LDA gives a sheet of GeBiSbTe4 in R3m (1 layer) (remark: doubtful) an electron affinity of 4.98 eV.
GGA-PBE gives the (110) surface of Li in Im-3m (9.7 Å film) a theoretical band gap of 0.00 eV. In the lab, bulk Li (bcc, Im-3m) shows a band gap of 0 eV (a metal, no gap).
GGA-PBEsol gives a (110) slab of Ru2NbTi (with a thickness of about 9 Å) a lattice constant a of 4.322 Å, a lattice constant b of 6.309 Å, a mean distance to the nearest neighbour of 2.602 Å and a height between the outermost atoms of 6.753 Å.
GGA-PBEsol predicts that the tetragonal ordered PbTe0.5S0.5(110) surface in P4/mmm, tetragonal (9.4 Å thick film) has an ionization potential of 4.27 eV.